Simulation summary

HSE06 predicts that a N_Si substituent at a Si dangling-bond site with three C back-bonds near the SiO$_{2}$/4H-SiC(11$\bar{2}$0) interface (0.8 Å into the 4H-SiC from interface 2) (remark: one site in one model; one charge is only metastable; this method missed its lab check) has a (+2/+1) charge transition level above the VBM of 4H-SiC of -0.11 eV, a (0/-1) charge transition level above the VBM of 4H-SiC of 3.38 eV, a (0/-2) charge transition level above the VBM of 4H-SiC of 3.31 eV and a (-1/-2) charge transition level above the VBM of 4H-SiC of 3.25 eV.

HISS predicts that C substituting for Si close to the interface between Al$_{2}$O$_{3}$ and 4H-SiC(0001) (4H-SiC(000$\bar{1}$)/Al$_{2}$O$_{3}$, C face, interface 2, 0.6 Å inside the SiC, site coordination 4 C) (remark: one site in one model; includes a wider rearrangement of the stack; not converged with the cell's size; the same calculation in HSE06 missed its lab check) has a (-1/-2) charge transition level above the VBM of 4H-SiC of 3.00 eV.